Within r²SCAN, zircon-type LuVO₄ is found to have an electron polaron level below the CBM of 1.09 eV and an EST (electron) of 0.24 eV.